DFT results

| Crystal | Space group | System | Functional | Remark | Result |
|---|---|---|---|---|---|
| Sn3WO6 | C2/c | - | DFT-HSE06 | the crystal is unstable | ΔE for O2 release 4.84 eV per molecule |
| Al1 Ga1 Ni1 O4 | Imma, No. 74 | - | DFT-r2SCAN | - | ΔE for O2 release 5.19 eV per molecule; mass loss as O2 in the first decomposition step 3.6 % |
| wolframite-type MnMoO4 | P2/c, No. 13 | species: O2 | r2SCAN+U | - | ΔE for O2 release 4.32 eV per molecule; mass loss as O2 in the first decomposition step 5.0 % |
| Al2 Ir1 O6 | P42/mnm, No. 136 | - | DFT-r2SCAN | the crystal is unstable | ΔE for O2 release -1.44 eV per molecule |